Calculated properties

[HSE06 on r2SCAN geometries] AlSb (F-43m) at a substitutional Ge doping level of 5.4×10²⁰ cm⁻³ (Al-site dopant fraction x = 3.12%), non-SOC calculation, ordered array of charge-neutral dopants, undoped r2SCAN+rVV10 cell parameters (remark: not checked against measurements): conduction band velocity renormalization v/v_undoped at the nominal Fermi level for one electron per dopant (corrected for Brillouin-zone folding) = 0.98, unfolded conduction-band spectral weight at the Fermi level expected for one electron per dopant = 79 %, Ge contribution to the conduction band at the energy reached by filling it with one electron per dopant = 3.5 %, projected weight of the undoped conduction band on the atom to be replaced, at the level one electron per dopant would reach = 1.4 %